DFT results

With LAK ΔSCF on r2SCAN geometries, we obtain for a Ru atom (bonded to 9 Ru at 2.56 to 2.73 Å and 1 Al at 2.60 Å; in the electrode's outer plane) in a stack of Ru/a-Al2O3/Ru junction with (0001)-oriented electrodes (remark: atoms' shifts narrowly missed their lab check; one small model of the interface; the stack has a lower, rebuilt form) a difference of the Ru 3d binding energy from that of gaseous RuO4 (the solid's counted from the Fermi level, and the gas's from the vacuum level) of -15.72 eV and a core-level Ru 3d binding-energy shift (relative to the mean line inside the electrode) of -0.48 eV.